DFT results

formula & symmetry & system & method & calculated band gap [eV] \\
\hline
Pb3HfTi2O9 & Cmmm & at 2 GPa & HSEsol & 3.2 \\
Nb$_3$V$_2$CN$_4$ & Amm2, orthorhombic & under biaxial strain of +4.5% in the (010) plane, other dimensions fixed & GGA-PBE & 0.0 \\